First-principles data

| compound | symmetry | theory | absorption of a small sphere in water (400 to 700 nm) [μm²/μm³] | absorption of a small sphere in water (700 to 1350 nm) [μm²/μm³] |
|---|---|---|---|---|
| orthorhombic NbAl | Cmmm | r2SCAN | 15 | 5.5 |
| tetragonal AuIn2Ga2 | P4/mbm | r2SCAN | 6.3 | 1.9 |
| PtAg2Au6 | C2/m | r2SCAN | 27 | 3.3 |
| CaCu3Rh4O12 | Im-3 | r2SCAN | 12 | 5.7 |